We ran r2SCAN with HSE06's shift on a-Si0.12Se0.29S0.59 (remark: a learned potential made the glass) and found that its refractive index n at λ = 1550 nm is 2.117.
When a-As0.3Te0.59Se0.11 is calculated with r2SCAN with HSE06's shift (remark: a learned potential made the glass), the refractive index n at λ = 1550 nm is 4.416.